tetragonal Ca-Ir-Ga compound Ca2IrGa12 (#123) by r2SCAN meta-GGA → wavelength of the dip in R(λ) 660 nm, reflectance at the dip minimum 55 %
monoclinic strontium copper silicide Sr3Cu2Si4 (#12) by r2SCAN meta-GGA → wavelength of the dip in R(λ) 440 nm, reflectance at the dip minimum 33 %
orthorhombic Ag2BaAsTe4 (#23) by r2SCAN+rVV10 → wavelength of the dip in R(λ) 490 nm, reflectance at the dip minimum 28 %
hexagonal Au-Ga-Al compound Au2Ga2Al (#194) by r2SCAN meta-GGA → wavelength of the dip in R(λ) 610 nm, reflectance at the dip minimum 57 %